the study of a defect in HSE06 (on r2SCAN+rVV10's structures) predicts that an aluminum interstitial defect (Al_i) in beta-vanadium pentoxide (#11) has a defect's deepest level by HSE06, from the nearer band edge of 0.76 eV.